Simulation summary

## V$_5$Rh$_4$Pt in P4/mmm, no. 123
r2SCAN with spin–orbit coupling results
magnetic anisotropy constant: 0.28 MJ/m³
magnetic anisotropy energy: 0.12 meV per magnetic atom

## CsMnSe$_2$ in C2/c, no. 15
r2SCAN with spin–orbit coupling results
magnetic anisotropy constant: 0.26 MJ/m³
magnetic anisotropy energy: 0.21 meV per magnetic atom

## CuMnTiS$_4$ in Imma, no. 74
r2SCAN with spin–orbit coupling results
magnetic anisotropy constant: 0.036 MJ/m³
magnetic anisotropy energy: 0.028 meV per magnetic atom
magnetic anisotropy field: 0.24 T
magnetic hardness parameter: 0.57
bound on the energy product: 28 kJ/m³

## Ti$_3$FeN in Cmcm, no. 63
r2SCAN with spin–orbit coupling results
magnetic anisotropy constant: 0.10 MJ/m³
magnetic anisotropy energy: 0.041 meV per magnetic atom

## Na3Gd(CO3)3 in Ama2
r2SCAN with spin–orbit coupling results
magnetic anisotropy constant: 0.055 MJ/m³
magnetic anisotropy energy: 0.066 meV per magnetic atom

## NiIrPt in P4mm, no. 99
r2SCAN with spin–orbit coupling results
magnetic anisotropy constant: -5.15 MJ/m³
magnetic anisotropy energy: -1.3 meV per magnetic atom

## MoFe$_2$B$_4$ in Immm, no. 71
r2SCAN with spin–orbit coupling results
magnetic anisotropy constant: 0.066 MJ/m³
magnetic anisotropy energy: 0.012 meV per magnetic atom

## Mn$_2$Ni$_3$Pt$_2$ in C2/m, no. 12
r2SCAN with spin–orbit coupling results
magnetic anisotropy constant: 3.05 MJ/m³
magnetic anisotropy energy: 0.34 meV per magnetic atom

## Fe$_3$Ni in I4/mmm, no. 139
r2SCAN with spin–orbit coupling results
magnetic anisotropy constant: -0.075 MJ/m³
magnetic anisotropy energy: -0.0055 meV per magnetic atom

## Ti$_2$Mn$_3$Ge in R-3m, no. 166
r2SCAN with spin–orbit coupling results
magnetic anisotropy constant: 0.070 MJ/m³
magnetic anisotropy energy: 0.012 meV per magnetic atom

## Fr2NaMoCl6 in Fm-3m
r2SCAN with spin–orbit coupling results
magnetic anisotropy constant: 0.0021 MJ/m³
magnetic anisotropy energy: 0.0037 meV per magnetic atom

## CrNi$_6$Zn in P4/mmm, no. 123
r2SCAN with spin–orbit coupling results
magnetic anisotropy constant: -0.12 MJ/m³
magnetic anisotropy energy: -0.034 meV per magnetic atom

## FePt$_{12}$Cu$_3$ in P4/mmm, no. 123
r2SCAN with spin–orbit coupling results
magnetic anisotropy constant: -0.22 MJ/m³
magnetic anisotropy energy: -0.31 meV per magnetic atom

## ScFe$_5$Al$_7$ in Imm2, no. 44
r2SCAN with spin–orbit coupling results
magnetic anisotropy constant: 0.53 MJ/m³
magnetic anisotropy energy: 0.12 meV per magnetic atom
magnetic anisotropy field: 2.0 T
magnetic hardness parameter: 1.24
bound on the energy product: 85 kJ/m³

## Ni9GaSi2 in P4/mmm
r2SCAN with spin–orbit coupling results
magnetic anisotropy constant: 0.045 MJ/m³
magnetic anisotropy energy: 0.0040 meV per magnetic atom

## CrRu$_2$Ir$_5$ in Fmm2, no. 42
r2SCAN with spin–orbit coupling results
magnetic anisotropy constant: 1.26 MJ/m³
magnetic anisotropy energy: 0.87 meV per magnetic atom

## Cr$_2$MnGa in Imm2, no. 44
r2SCAN with spin–orbit coupling results
magnetic anisotropy constant: 0.12 MJ/m³
magnetic anisotropy energy: 0.014 meV per magnetic atom

## CoPdAl$_2$ in P4/mmm, no. 123
r2SCAN with spin–orbit coupling results
magnetic anisotropy constant: -0.13 MJ/m³
magnetic anisotropy energy: -0.042 meV per magnetic atom

## MnCo3B4 in Pm
r2SCAN with spin–orbit coupling results
magnetic anisotropy constant: 0.066 MJ/m³
magnetic anisotropy energy: 0.026 meV per magnetic atom
magnetic anisotropy field: 0.39 T
magnetic hardness parameter: 0.68
bound on the energy product: 36 kJ/m³

## Hf$_4$CoCu in P4/mmm, no. 123
r2SCAN with spin–orbit coupling results
magnetic anisotropy constant: -1.75 MJ/m³
magnetic anisotropy energy: -1.2 meV per magnetic atom

## CaMnFeP$_2$ in I-4m2, no. 119
r2SCAN with spin–orbit coupling results
magnetic anisotropy constant: 0.36 MJ/m³
magnetic anisotropy energy: 0.093 meV per magnetic atom

## RhPd$_{12}$Au$_3$ in P4/mmm, no. 123
r2SCAN with spin–orbit coupling results
magnetic anisotropy constant: 0.13 MJ/m³
magnetic anisotropy energy: 0.20 meV per magnetic atom
magnetic anisotropy field: 1.4 T
magnetic hardness parameter: 1.73
bound on the energy product: 11 kJ/m³

## FeRu$_2$Ir$_9$ in P4/mmm, no. 123
r2SCAN with spin–orbit coupling results
magnetic anisotropy constant: 1.71 MJ/m³
magnetic anisotropy energy: 1.8 meV per magnetic atom

## CaRh$_3$Cu$_2$ in P6/mmm, no. 191
r2SCAN with spin–orbit coupling results
magnetic anisotropy constant: -0.15 MJ/m³
magnetic anisotropy energy: -0.030 meV per magnetic atom